## 1T-platinum diselenide, neutral vacant Pt site, 27-site supercell
PBE+D3(BJ) results
density of electronic states g(E) within roughly 0.4 eV on either side of the Fermi level: 0.294 states/eV per atom